When Cu3Au-type NaPb3 is calculated with WC, the electronic density of states near the Fermi level (within about 0.2 eV) is 0.505 states/eV per atom.

We ran vdW-DF on NiSi2 (Fm-3m) (-0.75% uniaxial strain along [001]) and found that its electronic density of states near the Fermi level (within about 0.2 eV) is 0.313 states/eV per atom, its mean Fermi velocity ⟨vF⟩ is 7.199 10⁵ m/s, its strain-induced change in total energy is 0.140 meV/atom and its tension-positive uniaxial stress is -0.406 GPa.

When TiRuPtSi2 (I-4m2) is calculated with DFT-r2SCAN, the electronic density of states near the Fermi level (within about 0.2 eV) is 0.493 states/eV per atom, the G_Hill is 73.85 GPa, the VRH Young's modulus is 197.2 GPa, the elastic constant C11 is 304.5 GPa, the elastic constant C12 is 156.8 GPa and the elastic constant C13 is 128.7 GPa.

We ran revPBE on Nb4Al2CN (P-3m1) and found that its electronic density of states near the Fermi level (within about 0.2 eV) is 0.403 states/eV per atom.

We ran DFT-r2SCAN on KAu2 (P6/mmm) and found that its electronic density of states near the Fermi level (within about 0.2 eV) is 0.194 states/eV per atom and its mean Fermi velocity ⟨vF⟩ is 10.62 10⁵ m/s.

We ran DFT-r2SCAN on the zirconium carbide ZrC2 (P6/mmm, hexagonal) and found that its electronic density of states near the Fermi level (within about 0.2 eV) is 0.293 states/eV per atom and its mean Fermi velocity ⟨vF⟩ is 8.630 10⁵ m/s.

When purple gold (AuAl2) ((001) plane strained biaxially by +2%) is calculated with DFT-r2SCAN, the electronic density of states near the Fermi level (within about 0.2 eV) is 0.293 states/eV per atom, the mean Fermi velocity ⟨vF⟩ is 10.92 10⁵ m/s, the directionally averaged bare plasma frequency is 7.612 eV, the Drude plasma frequency for light polarized in the basal plane is 7.702 eV, the Drude plasma frequency for light polarized along c is 7.428 eV and the direction-averaged ρλ is 10.38 10⁻¹⁶ Ω m².

We ran DFT-PBEsol on fluorite-type PtGa2 ((110) plane strained biaxially by -2%) and found that its electronic density of states near the Fermi level (within about 0.2 eV) is 0.372 states/eV per atom, its mean Fermi velocity ⟨vF⟩ is 10.61 10⁵ m/s, its directionally averaged bare plasma frequency is 8.329 eV, its direction-averaged ρλ is 8.019 10⁻¹⁶ Ω m² and its mean in-plane normal stress in the tension-positive convention is -3.193 GPa.

When CsCl-type ruthenium monoaluminide (under biaxial strain of +2.4% in the (001) plane, other dimensions fixed) is calculated with optB88-vdW, the electronic density of states near the Fermi level (within about 0.2 eV) is 0.870 states/eV per atom, the mean Fermi velocity ⟨vF⟩ is 5.112 10⁵ m/s, the directionally averaged bare plasma frequency is 7.418 eV, the Drude plasma frequency for light polarized in the basal plane is 7.393 eV, the Drude plasma frequency for light polarized along c is 7.467 eV and the direction-averaged ρλ is 5.816 10⁻¹⁶ Ω m².

When SrIr2 (Fd-3m) (+3% biaxial strain in the (001) plane, other dimensions held) is calculated with DFT-PBEsol, the electronic density of states near the Fermi level (within about 0.2 eV) is 1.112 states/eV per atom, the directionally averaged bare plasma frequency is 3.231 eV, the Drude plasma frequency for light polarized in the basal plane is 3.129 eV, the Drude plasma frequency for light polarized along c is 3.425 eV, the direction-averaged ρλ is 13.68 10⁻¹⁶ Ω m² and the basal-plane ρλ is 15.10 10⁻¹⁶ Ω m².

When Nb4Si2CN (P-3m1, trigonal) is calculated with DFT-PBEsol, the electronic density of states near the Fermi level (within about 0.2 eV) is 0.404 states/eV per atom, the G_Hill is 104.2 GPa, the VRH Young's modulus is 270.4 GPa, the elastic constant C11 is 305.6 GPa, the elastic constant C12 is 156.9 GPa and the elastic constant C13 is 190.8 GPa.

When niobium dicarbide (NbC2) (P6/mmm, hexagonal) is calculated with DFT-PBE, the electronic density of states near the Fermi level (within about 0.2 eV) is 0.456 states/eV per atom and the mean Fermi velocity ⟨vF⟩ is 8.099 10⁵ m/s.